Task: estimate the r2SCAN meta-GGA result for titanite-type CaO5Si2.
Answer: electron DOS mass mde 0.47 m_e, Nc at room temperature 8.1e+18 per cm³, E_CB2 − E_CB1 1.58 eV, effective hole mass 3.0 m_e, hole DOS mass mdh 6.3 m_e and valence band effective density of states Nv at room temperature 3.9e+20 per cm³

Task: estimate the r2SCAN meta-GGA result for Bi2ZnS4 [C2/m].
Answer: electron DOS mass mde 0.63 m_e, Nc at room temperature 1.3e+19 per cm³, E_CB2 − E_CB1 0.10 eV, effective hole mass 0.96 m_e, hole DOS mass mdh 1.7 m_e and valence band effective density of states Nv at room temperature 5.4e+19 per cm³

Q: What does r2SCAN+rVV10 give for Li4Ra3As4 [Immm]?
A: The electron DOS mass mde is 1.0 m_e, the Nc at room temperature is 2.6e+19 per cm³, the E_CB2 − E_CB1 is 1.10 eV, the effective hole mass is 0.48 m_e, the hole DOS mass mdh is 1.3 m_e and the valence band effective density of states Nv at room temperature is 3.6e+19 per cm³.

Task: estimate the r2SCAN meta-GGA result for Ba3O9Sb2Zn [P63/mmc].
Answer: electron DOS mass mde 0.33 m_e, Nc at room temperature 4.8e+18 per cm³, E_CB2 − E_CB1 0.72 eV, effective hole mass 2.4 m_e, hole DOS mass mdh 3.3 m_e and valence band effective density of states Nv at room temperature 1.5e+20 per cm³

Q: What does r2SCAN+U give for CrMnO6W [P-1]?
A: The electron DOS mass mde is 6.9 m_e, the Nc at room temperature is 4.6e+20 per cm³, the E(next same-spin CB) − E(lowest CB) is 0.03 eV, the effective hole mass is 8.2 m_e, the hole DOS mass mdh is 9.0 m_e and the valence band effective density of states Nv at room temperature is 6.8e+20 per cm³.

Q: What does r2SCAN meta-GGA give for Ba2Ca2F2OSe2 [I4/mmm]?
A: The electron DOS mass mde is 0.67 m_e, the Nc at room temperature is 1.4e+19 per cm³, the E_CB2 − E_CB1 is 0.22 eV, the effective hole mass is 3.3 m_e, the hole DOS mass mdh is 8.1 m_e and the valence band effective density of states Nv at room temperature is 5.7e+20 per cm³.

Task: estimate the r2SCAN meta-GGA result for La3CdAlS7 [P63].
Answer: electron DOS mass mde 2.0 m_e, Nc at room temperature 6.9e+19 per cm³, E_CB2 − E_CB1 0.20 eV, effective hole mass 2.4 m_e, hole DOS mass mdh 4.0 m_e and valence band effective density of states Nv at room temperature 2e+20 per cm³

Task: estimate the r2SCAN+rVV10 result for MoS2Se4W2 [P3m1].
Answer: electron DOS mass mde 1.4 m_e, Nc at room temperature 4.3e+19 per cm³, E_CB2 − E_CB1 1.28 eV, effective hole mass 1.2 m_e, hole DOS mass mdh 1.2 m_e and valence band effective density of states Nv at room temperature 3.2e+19 per cm³

Task: estimate the r2SCAN+rVV10 result for Er3Se8Tl3Zr [R-3m].
Answer: electron DOS mass mde 1.1 m_e, Nc at room temperature 3e+19 per cm³, E_CB2 − E_CB1 0.15 eV, effective hole mass 0.31 m_e, hole DOS mass mdh 0.37 m_e and valence band effective density of states Nv at room temperature 5.7e+18 per cm³

Q: What does r2SCAN meta-GGA give for Gd5As2O10I [C2/m]?
A: The electron DOS mass mde is 2.1 m_e, the Nc at room temperature is 7.8e+19 per cm³, the E(next same-spin CB) − E(lowest CB) is 0.06 eV, the effective hole mass is 9.5 m_e, the hole DOS mass mdh is 13 m_e and the valence band effective density of states Nv at room temperature is 1.1e+21 per cm³.

Q: What does r2SCAN meta-GGA give for N6OP4 [Pc]?
A: The electron DOS mass mde is 2.4 m_e, the Nc at room temperature is 9.2e+19 per cm³, the E_CB2 − E_CB1 is 0.00 eV, the effective hole mass is 5.2 m_e, the hole DOS mass mdh is 5.8 m_e and the valence band effective density of states Nv at room temperature is 3.5e+20 per cm³.

Q: What does r2SCAN+U give for CoLa4O8 [C2/c]?
A: The electron DOS mass mde is 2.2 m_e, the Nc at room temperature is 8e+19 per cm³, the E(next same-spin CB) − E(lowest CB) is 0.04 eV, the separation between the spin-up and spin-down conduction band minima is 0.18 eV, the effective hole mass is 4.1 m_e and the hole DOS mass mdh is 5.9 m_e.